First-principles data

## Zr2Co2Sn (P4/mbm, #127), (101)-oriented surface, 11.9 Å slab
DFT-PBEsol results
electron work function: 3.70 eV